Calculated properties

Within B3LYP-D4/C-PCM with 12 explicit outer waters, the aqueous [Ba(C₂HO₄)(H₂O)₇]⁺ ion (tricapped trigonal prismatic, singlet, ligand bound by 2 carboxyl O, protonated at carboxyl O; ligand, in any protonation state: oxalate) is found to have a mean Ba–O_carboxyl distance of 2.860 Å, an average Ba–Ow bond distance of 2.880 Å, a number of solute–H···OH₂ hydrogen bonds to the outer waters of 13 and a total number of HBs accepted from the outer solvating waters of 6.